Compound & Symmetry & Theory & Mass density [g/cc] & E$_{coh}$ [eV per atom] \\
\hline
Li2TiF6 & P-31m & r2SCAN meta-GGA & 3.23 & 4.96 \\